{"compound": "TaV₃Te₈", "space_group": "P6̄m2", "system": "neutral native vanadium interstitial, pure-element reservoirs, 36-atom supercell", "method": "MACE-MPA-0 (machine-learned potential)", "remark": "doubtful: it includes the strain energy of another functional's geometry", "formation energy E_f [eV]": 0.51}
{"compound": "YNiSiN", "system": "(100) film, about 7 Å thick (on the ordered crystal's own axes), with Cu for the outermost Ni", "method": "DFT (r2SCAN)", "remark": "doubtful", "net magnetization [Bohr magnetons per atom]": 0.08}
{"compound": "ordered Cd₀.₇₅Hg₀.₂₅S", "space_group": "Amm2", "method": "Stillinger-Weber (force field)", "ΔE_mix vs. P42/mnm HgS and P42/mnm CdS [meV per atom]": -0.618}
{"compound": "Y₂Pt₄CuGe₃", "space_group": "P4̄m2", "system": "neutral Ptᵢ, pure-element reservoirs, 30-atom supercell", "method": "SevenNet-0 (machine-learned potential)", "remark": "doubtful: it relaxed to a cell whose proportions differ from the given one's by over 8%", "formation energy E_f [eV]": 1.04}